[r2SCAN meta-GGA] Ti5Se4 in No. 87: electronic density of states near the Fermi level (within about 0.4 eV) = 0.745 states/eV per atom
[r2SCAN+rVV10] alpha-manganese molybdate, Ga replacing Mn (site 2 of 2), 1 in 4 (remark: not the ground state): energy of substitution = 1.75 eV